| compound | space group | case | theory | remark | result |
|---|---|---|---|---|---|
| tantalum niobium silicide Ta₂NbSi₆ | C222 | (001)-plane biaxial strain: -1.5% | CHGNet 0.3.0 (machine-learned potential) | - | energy relative to the unstrained cell 4.496 meV/atom; mean in-plane stress, positive in tension -3.186 GPa |
| barium zirconium titanium oxide Ba₂ZrTiO₆ | P4/mmm | under biaxial strain of +2% in the (110) plane, other dimensions fixed | r2SCAN | - | energy relative to the unstrained cell 12.63 meV/atom; mean in-plane stress, positive in tension 7.351 GPa |
| MgZn5O6 | P3m1 | +2% uniaxial strain along [1-100] | PET-MAD-S 1.6 (machine-learned potential) | - | energy relative to the unstrained cell 1.686 meV/atom; uniaxial stress, positive in tension 2.401 GPa |
| cubic perovskite CsPbF₃ | - | (001)-plane biaxial strain: -1.5% | MACE-MPA-0 (machine-learned potential) | - | energy relative to the unstrained cell 3.103 meV/atom; mean in-plane stress, positive in tension -1.450 GPa |
| LiCuZr4Sb6 | I-42m | -3% uniaxial strain along [110], other dimensions held | PET-OMat-S (machine-learned potential) | - | energy relative to the unstrained cell 7.155 meV/atom; uniaxial stress, positive in tension -3.425 GPa |
| SnPtS₂Se₂ | Pm | [010] axis strained by +2.4%, remaining dimensions unchanged | PBE+D3(BJ) | - | energy relative to the unstrained cell 5.285 meV/atom; uniaxial stress, positive in tension 3.278 GPa |
| intermetallic ZrCuPb | P6₃/mmc | (0001)-plane biaxial strain: -1.2% | PET-OMAD-S (machine-learned potential) | - | energy relative to the unstrained cell 3.399 meV/atom; mean in-plane stress, positive in tension -2.432 GPa |
| intermetallic Li₉Sn₄ | P6₃/mmc | (0001)-plane biaxial strain: -0.8% | PET-MAD-S 1.6 (machine-learned potential) | - | energy relative to the unstrained cell 0.626 meV/atom; mean in-plane stress, positive in tension -0.671 GPa |
| cadmium zinc oxide CdZnO₂ | P3m1 | (0001)-plane biaxial strain: -0.75% | revPBE | - | energy relative to the unstrained cell 0.580 meV/atom; mean in-plane stress, positive in tension -0.775 GPa |
| scandium gallium aluminum nitride ScGaAlN₃ | P3m1 | strained +5.4% in shear between [1-100] and [11-20] | PET-OMAD-S (machine-learned potential) | - | energy relative to the unstrained cell 14.34 meV/atom; shear stress 8.869 GPa |
| GeSi₂N₄ | P2₁/m | (001)-plane biaxial strain: -0.8% | PBE | - | energy relative to the unstrained cell 2.114 meV/atom; mean in-plane stress, positive in tension -3.285 GPa |
| cesium platinum carbide Cs₂PtC₂ | P-3m1 | +4.5% strain applied along the [0001] axis | PBE | - | energy relative to the unstrained cell 39.97 meV/atom; uniaxial stress, positive in tension 8.758 GPa |
| Al4TeSeS2 | P3m1 | -0.75% uniaxial strain along [1-100] | PBE+D3(BJ) | - | energy relative to the unstrained cell 0.420 meV/atom; uniaxial stress, positive in tension -0.662 GPa |
| MgLiSn | F-43m | +3% uniaxial strain along [111] | PET-OMAD-S (machine-learned potential) | - | energy relative to the unstrained cell 1.667 meV/atom; uniaxial stress, positive in tension 0.813 GPa |
| Ge₃Si₇ | Cm | [010] axis strained by -2.4%, remaining dimensions unchanged | Tersoff (force field) | - | energy relative to the unstrained cell 6.614 meV/atom; uniaxial stress, positive in tension -4.273 GPa |
| trigonal Te | - | -0.8% strain applied along the [11-20] axis | PET-OMat-S (machine-learned potential) | doubtful: it relaxed to a cell whose proportions differ from the given one's by over 8% | energy relative to the unstrained cell 0.074 meV/atom; uniaxial stress, positive in tension -0.097 GPa |